{"compound": "Ge on Si's site near the interface of SiO2 on Si(001) (model 3)", "system": "at a depth of 1.6 Å in amorphous SiO2 from interface 2, 4-fold coordinated by O", "method": "HSE06", "remark": "one site in one model; shallow levels aren't counted", "equilibrium charge state for any Fermi level position in the Si gap [e]": 0.00}
{"compound": "P on Si's site with added H near the interface of HfO2/SiO2 on Si(001)", "system": "3.1 Å beneath the top (001) surface of Si in contact with SiO2, interface 1", "method": "r2SCAN", "remark": "one site in one model; shallow levels aren't counted; the passivant doesn't stay bonded at the defect", "equilibrium charge state for any Fermi level position in the Si gap [e]": 0.00}